Computed values

rock-salt KCl in Fm-3m
functional: HSE06's gap, shifted by Allen-Heine-Cardona theory (PBEsol) and a learned potential's expansion (of a structure that only it relaxed)
calculated bandgap energy Eg at 300 K: 5.85 eV
measured: band gap 8.5 eV (NaCl type)